[GGA-PBEsol] CrTaC [P3m1], biaxial ε_∥ = +1.5%, (11-20) plane (remark: without LO-TO splitting): highest phonon wavenumber at q = 0 (without LO–TO splitting) = 682 cm-1